[GGA-PBE] rock-salt TiN in Fm-3m: density of states within about 0.2 eV of the Fermi level = 0.426 states/eV per atom, mean Fermi velocity = 6.995 10⁵ m/s
[MACE-MPA-0 (machine-learned potential)] CuAgTi3TeP6O24 in R3, #146: elastic constant C44 = 26.14 GPa, highest zone-centre vibration of the computed cell = 1170 cm⁻¹, Poisson's ratio (Hill average) = 0.332, longitudinal speed of sound in a polycrystal = 6.089 km/s, transverse speed of sound in a polycrystal = 3.057 km/s, elastic Debye temperature = 428.0 K
[PW91] Mg2SnGeO6 in R3, #146, Mg(Ge)[0] center, 40-atom cell, μ_i = μ_i(pure element) (remark: doubtful: it includes the strain energy of another functional's geometry): defect formation energy = 2.11 eV
[GGA-PBEsol] Ru3Cu in P-6m2, #187, Ag(Cu) center, 25% Ag doping: density of states within about 0.4 eV of the Fermi level = 0.731 states/eV per atom